Calculated properties

Compound, Space group, Case, Theory, Remark, Result
WPtS3Te, P3m1, "neutral S-on-Pt antisite, 24-atom cell", rev-vdW-DF2, -, electronic DOS in a window of about ±0.4 eV centered on the Fermi energy 0.380 states/eV per atom
CaCu5, P6/mmm, "neutral Ca vacancy, 36-atom cell", PBEsol, -, electronic DOS in a window of about ±0.4 eV centered on the Fermi energy 0.379 states/eV per atom
TiTaNbC3, #156, "substitutional molybdenum on the tantalum site (Mo_{Ta}), 1 in 4", LDA, -, electronic DOS in a window of about ±0.4 eV centered on the Fermi energy 0.343 states/eV per atom
Hf2AuAl3, #166, -, PBEsol, -, electronic DOS in a window of about ±0.4 eV centered on the Fermi energy 0.622 states/eV per atom
AgTa2Sb3, #115, "neutral vacant antimony site (Vac_{Sb}) (8-fold site), 24-atom cell", rVV10, -, electronic DOS in a window of about ±0.4 eV centered on the Fermi energy 0.654 states/eV per atom
Pt2CuAl, #123, "substitutional silver on the copper site (Ag_{Cu}), 25% Ag", PBE, -, electronic DOS in a window of about ±0.4 eV centered on the Fermi energy 0.220 states/eV per atom
tin ditelluride, #205, -, r²SCAN, -, electronic DOS in a window of about ±0.4 eV centered on the Fermi energy 0.503 states/eV per atom
Sr5SbP2O12, P2/m, -, PBE, -, electronic DOS in a window of about ±0.4 eV centered on the Fermi energy 0.106 states/eV per atom
BeTa2, I4/mcm, "neutral Be-on-Ta antisite, 24-atom cell", PBEsol, -, electronic DOS in a window of about ±0.4 eV centered on the Fermi energy 0.695 states/eV per atom
ThPd4Al8, #139, -, LDA, -, electronic DOS in a window of about ±0.4 eV centered on the Fermi energy 0.347 states/eV per atom
CuAl5, #65, -, PBEsol, -, electronic DOS in a window of about ±0.4 eV centered on the Fermi energy 0.371 states/eV per atom
CaNi4PbSi2, P-6m2, "Pt substituting for Ni (7-fold site), 1 in 16", LAK, -, electronic DOS in a window of about ±0.4 eV centered on the Fermi energy 0.553 states/eV per atom
Ga5N2P2As, #160, "neutral vacant phosphorus site (Vac_{P}) (site 2 of 2), 40-atom cell", r²SCAN, -, electronic DOS in a window of about ±0.4 eV centered on the Fermi energy 0.108 states/eV per atom
Ga2AsSb, #160, -, PBE+D3(BJ), doubtful, electronic DOS in a window of about ±0.4 eV centered on the Fermi energy 0.044 states/eV per atom
molybdenum ditelluride, #11, -, PBE+D3(BJ), -, electronic DOS in a window of about ±0.4 eV centered on the Fermi energy 0.370 states/eV per atom
ZrCr2N3, #69, -, PBEsol, -, electronic DOS in a window of about ±0.4 eV centered on the Fermi energy 0.362 states/eV per atom; maximum local spin moment 1.992 Bohr magnetons
Ti2NbAl9, #12, "substitutional gallium on the aluminum site (Ga_{Al}) (site 1 of 4), 1 in 18", r²SCAN, -, electronic DOS in a window of about ±0.4 eV centered on the Fermi energy 0.332 states/eV per atom
Mg2ZnAs2P4, #111, -, LDA, -, electronic DOS in a window of about ±0.4 eV centered on the Fermi energy 0.265 states/eV per atom
HfZrTi2Ge2Si6, #5, -, r²SCAN, -, electronic DOS in a window of about ±0.4 eV centered on the Fermi energy 0.334 states/eV per atom; excess enthalpy over a mechanical mixture of C2 HfTiGeSi3 and C2 ZrTiGeSi3 0.140 meV atom⁻¹
NiSi, Pmmn, "Zn substituting for Ni, under +0.75% of biaxial strain in the (001) plane, 25% Zn", LDA, -, electronic DOS in a window of about ±0.4 eV centered on the Fermi energy 0.380 states/eV per atom
TaWS3Se, #156, "substitutional antimony on the sulfur site (Sb_{S}) (site 3 of 6), 16.7% Sb", optB88-vdW, -, electronic DOS in a window of about ±0.4 eV centered on the Fermi energy 0.309 states/eV per atom
TaTi2SnSe8, #10, "neutral vacant selenium site (Vac_{Se}) (site 3 of 4), 24-atom cell", r²SCAN, -, electronic DOS in a window of about ±0.4 eV centered on the Fermi energy 0.486 states/eV per atom
NbTi3Si2Ge2, #47, "substitutional aluminum on the germanium site (Al_{Ge}), 25% Al", WC, -, electronic DOS in a window of about ±0.4 eV centered on the Fermi energy 0.635 states/eV per atom
Cu4AgAl, #6, -, PBE, -, electronic DOS in a window of about ±0.4 eV centered on the Fermi energy 0.306 states/eV per atom; excess enthalpy over a mechanical mixture of P2/m Cu5Al and P2/m Ag5Al 42.92 meV atom⁻¹
ScMg2, #141, "substitutional indium on the magnesium site (In_{Mg}) (next to 7 Mg and 7 Sc), 12.5% In", r²SCAN, -, electronic DOS in a window of about ±0.4 eV centered on the Fermi energy 0.848 states/eV per atom
HfSnS2Se2, -, "substitutional chlorine on the sulfur site (Cl_{S}) in a sheet, 8.33% Cl", r²SCAN, -, electronic DOS in a window of about ±0.4 eV centered on the Fermi energy 0.074 states/eV per atom
ReMoO6, #99, -, r2SCAN+rVV10, -, electronic DOS in a window of about ±0.4 eV centered on the Fermi energy 0.175 states/eV per atom
Nb2AsP, Imm2, "Si substituting for P, 20% Si", SCAN, doubtful, electronic DOS in a window of about ±0.4 eV centered on the Fermi energy 0.303 states/eV per atom
In2TeP, #166, "substitutional selenium on the phosphorus site (Se_{P}), 1 in 7", LAK, -, electronic DOS in a window of about ±0.4 eV centered on the Fermi energy 0.223 states/eV per atom
Hf4Ti3IrSi8, #6, -, r²SCAN, -, electronic DOS in a window of about ±0.4 eV centered on the Fermi energy 0.415 states/eV per atom
NaHg, Cmcm, "Cd substituting for Na (14-fold site), 25% Cd", LDA, doubtful: it relaxed to a cell whose proportions differ from the given one's by over 8%, electronic DOS in a window of about ±0.4 eV centered on the Fermi energy 0.320 states/eV per atom
PtPdGeSi, #31, "neutral nitrogen in an interstitial position (N_{i}), 32-atom cell", LDA, -, electronic DOS in a window of about ±0.4 eV centered on the Fermi energy 0.257 states/eV per atom